DFT results

The reaction O-[C3H9Si]* + GaMe3 → O-GaMe2* + [C3H9Si]Me (GaMe3 = trimethylgallium) at a full inhibitor layer of (dimethylamino)trimethylsilane (bound by SiMe3(NMe2) + H* → SiC3H9* + C2H7N; 2.5 per nm²), less one molecule per cell, on amorphous HfO2 with 6.7 OH/nm² (supercell area 1.19 nm², p_gas = 10 Pa) was studied in transition-state theory on r2SCAN+rVV10 (remark: not checked against measurements; one patch of a glass that a learned potential made; with estimated vibrations), where its base-10 logarithm of the Arrhenius A factor for reaction from the adsorbed precursor state in s⁻¹ at 250 °C equals 13.1 and its log10 k_fwd (k_fwd in s⁻¹, adsorbed reactant) at 250 °C equals -9.6. Within transition-state theory on r2SCAN+rVV10, the reaction Mo(CO)6 → Mo(CO)5* + CO* at a full inhibitor layer of butylamine (bound by BuNH2 → C4H10N* + ½ H2; 5.6 per nm²) on bare TiN(100) (1.78 nm² cell, gas at 10 Pa) (remark: not checked against measurements; from a constrained structure, not a true saddle; its electronic state is in doubt; with estimated vibrations) is found to have a base-10 logarithm of the Arrhenius A factor for reaction from the adsorbed precursor state in s⁻¹ at 250 °C of 10.6 and a log10 k_fwd (k_fwd in s⁻¹, adsorbed reactant) at 250 °C of -26.0. Within transition-state theory on r2SCAN+rVV10, the reaction Hf(MeCp)2Me(OMe) → Hf(MeCp)2(OMe)* + Me* (Hf(MeCp)2Me(OMe) = methoxo(methyl)bis(methylcyclopentadienyl)hafnium) on non-crystalline Al2O3 with an areal fluorine density of 7.2 atoms nm⁻² (supercell area 2.22 nm², p_gas = 10 Pa) (remark: this method missed its lab check on sticking probabilities; a lower path may exist; a structure isn't fully relaxed; one patch of a glass that a learned potential made; the slab has a lower form; with estimated vibrations) is found to have a base-10 logarithm of the Arrhenius A factor for reaction from the adsorbed precursor state in s⁻¹ at 250 °C of 13.2 and a log10 k_fwd (k_fwd in s⁻¹, adsorbed reactant) at 250 °C of -3.5. The reaction HfCl4 → HfCl3* + Cl* at a full inhibitor layer of butanethiol (bound by BuSH → C4H9S* + ½ H2; 5.3 per nm²) on W(110), with half a layer of O in threefold hollows (2×1) (1.70 nm² cell, gas at 10 Pa) was studied in transition-state theory on r2SCAN+rVV10 (remark: not checked against measurements; from a constrained structure, not a true saddle; with estimated vibrations), where its base-10 logarithm of the Arrhenius A factor for reaction from the adsorbed precursor state in s⁻¹ at 250 °C equals 12.4 and its log10 k_fwd (k_fwd in s⁻¹, adsorbed reactant) at 250 °C equals -32.8. The reaction Hf(NMe2)4 → Hf(NMe2)3* + NMe2* (Hf(NMe2)4 = tetrakis(dimethylamido)hafnium) at a full inhibitor layer of butanethiol (bound by BuSH → C4H9S* + H*; 4.4 per nm²), less one molecule per cell, on clean NiSi(010) (Pnma setting, b the shortest axis) (supercell area 1.13 nm², p_gas = 10 Pa) was studied in transition-state theory on r2SCAN+rVV10 (remark: not checked against measurements; crowded by its periodic images; from a constrained structure, not a true saddle; the reference layer relaxed to a lower form; the slab has a lower form; with estimated vibrations), where its base-10 logarithm of the Arrhenius A factor for reaction from the adsorbed precursor state in s⁻¹ at 250 °C equals 8.2 and its log10 k_fwd (k_fwd in s⁻¹, adsorbed reactant) at 250 °C equals -27.5. Within transition-state theory on r2SCAN+rVV10, the reaction RuCpEt(CO)2 → Ru(C5H5)Et(CO)* + CO* (RuCpEt(CO)2 = dicarbonyl(cyclopentadienyl)(ethyl)ruthenium) on clean Co(0001) (supercell area 0.84 nm², p_gas = 10 Pa) (remark: this method missed its lab check on sticking probabilities) is found to have a base-10 logarithm of the Arrhenius A factor for reaction from the adsorbed precursor state in s⁻¹ at 250 °C of 13.3 and a log10 k_fwd (k_fwd in s⁻¹, adsorbed reactant) at 250 °C of 12.3. The reaction [C2H5S]* + Mo(CO)6 → [C2H5S]Mo(CO)5* + CO at a full inhibitor layer of ethanethiol (bound by EtSH → C2H5S* + ½ H2; 5.9 per nm²), less one molecule per cell, on bare Mo(110) (1.54 nm² cell, gas at 10 Pa) was studied in transition-state theory on r2SCAN+rVV10 (remark: not checked against measurements; from a constrained structure, not a true saddle; with estimated vibrations), where its base-10 logarithm of the Arrhenius A factor for reaction from the adsorbed precursor state in s⁻¹ at 250 °C equals 9.0, its log10 k_fwd (k_fwd in s⁻¹, adsorbed reactant) at 250 °C equals 0.6 and its log10 of the reactive sticking coefficient at 250 °C equals -13.5. The reaction O-H* + RuCp2 → O-Ru(C5H5)* + CpH (RuCp2 = bis(cyclopentadienyl)ruthenium) on amorphous MoO3 with 4.1 × 10¹⁴ OH/cm² (model of Mo native oxide) (supercell area 1.46 nm², p_gas = 10 Pa) was studied in transition-state theory on r2SCAN+rVV10 (remark: this method missed its lab check on sticking probabilities; a structure isn't fully relaxed; an electron probably moves on adsorption; an upper limit; from a constrained structure, not a true saddle; its electronic state is in doubt; one patch of a glass that a learned potential made; the adsorbed molecule is an ion; with estimated vibrations), where its base-10 logarithm of the Arrhenius A factor for reaction from the adsorbed precursor state in s⁻¹ at 250 °C equals 11.7 and its log10 k_fwd (k_fwd in s⁻¹, adsorbed reactant) at 250 °C equals -9.4. The reaction [C4H9N]H* + RuO4 → [C4H9N]ORuO2(OH)* at a full inhibitor layer of butylamine (bound by BuNH2 → C4H10N* + ½ H2; 6.1 per nm²) on clean Cu(111) (supercell area 1.48 nm², p_gas = 10 Pa) was studied in transition-state theory on r2SCAN+rVV10 (remark: not checked against measurements; an unconfirmed saddle; the adsorbed precursor is ionized, so this holds only at about one per cell; with estimated vibrations), where its base-10 logarithm of the Arrhenius A factor for reaction from the adsorbed precursor state in s⁻¹ at 250 °C equals 11.6 and its log10 k_fwd (k_fwd in s⁻¹, adsorbed reactant) at 250 °C equals 0.0. The reaction Ru(tmm)(CO)3 → Ru(tmm)(CO)2* + CO (Ru(tmm)(CO)3 = tricarbonyl(trimethylenemethane)ruthenium) at a full inhibitor layer of (dimethylamino)trimethylsilane (bound by SiMe3(NMe2) + H* → SiC3H9* + C2H7N; 2.8 per nm²) on hydroxylated wurtzite ZnO(0001), with 5.6 bridging OH per nm² (1.44 nm² cell, gas at 10 Pa) was studied in transition-state theory on r2SCAN+rVV10 (remark: not checked against measurements; a structure isn't fully relaxed; from a constrained structure, not a true saddle; the polar slab has an unscreened field; with estimated vibrations), where its base-10 logarithm of the Arrhenius A factor for reaction from the adsorbed precursor state in s⁻¹ at 250 °C equals 12.5 and its log10 k_fwd (k_fwd in s⁻¹, adsorbed reactant) at 250 °C equals -18.8. The reaction Si-H* + Ru(tmm)(CO)3 → Si-Ru(CO)3(tmm·H)* (Ru(tmm)(CO)3 = tricarbonyl(trimethylenemethane)ruthenium) on (0001) face of 4H-SiC with a single hydrogen atom on every outermost silicon (supercell area 0.98 nm², p_gas = 10 Pa) was studied in transition-state theory on r2SCAN+rVV10 (remark: this method missed its lab check on sticking probabilities; on the hexagonally stacked one of this polytype's two terraces; with estimated vibrations), where its base-10 logarithm of the Arrhenius A factor for reaction from the adsorbed precursor state in s⁻¹ at 250 °C equals 12.5 and its log10 k_fwd (k_fwd in s⁻¹, adsorbed reactant) at 250 °C equals -7.7. Within transition-state theory on r2SCAN+rVV10, the reaction Mo(CO)6 → MoC6O6(NH2)* (in which the surface's Si-N bond parts, with what it took from the surface in brackets) at a full inhibitor layer of octylphosphonic acid (bound by OctPO3H2 + NH2* → PC8H18O3* + NH3; 4.3 per nm²), less one molecule per cell, on amorphous Si3N4 with 4.3 NH2 and 4.3 NH per nm² (1.16 nm² cell, gas at 10 Pa) (remark: not checked against measurements; from a constrained structure, not a true saddle; its edge-sharing tetrahedra may be unusually reactive; one patch of a glass that a learned potential made; the reference layer relaxed to a lower form; the slab has a lower form; with estimated vibrations) is found to have a base-10 logarithm of the Arrhenius A factor for reaction from the adsorbed precursor state in s⁻¹ at 250 °C of 12.2 and a log10 k_fwd (k_fwd in s⁻¹, adsorbed reactant) at 250 °C of -29.6.